Crystal	Theory	Remark	Electronic energy of reaction [eV]	Free energy change of the reaction at 200 °C, 1 bar of each gas [eV]	Free energy change of the reaction at 300 °C, 1 bar of each gas [eV]	Free energy change of the reaction at 400 °C, 1 bar of each gas [eV]
reaction Ni(EtCp)2(g) + 2/3 Si3H8(g) → NiSi2(s) + 2 cyclo[C(CHCH3)CHCHCHCH](g) + 11/3 H2(g)	rev-vdW-DF2	this method missed its lab check, putting depositions too far uphill	-0.11	-2.77	-3.24	-3.72
the reaction Ir(CH2CHCH2)(CO)3(g) + 17/2 O3(g) → Ir(s) + 3 CO2(g) + 3 CO(g) + 17/2 O2(g) + 5/2 H2O(g)	RPBE//rev-vdW-DF2	this method missed its lab check, putting depositions too far uphill	-28.36	-33.39	-34.45	-35.47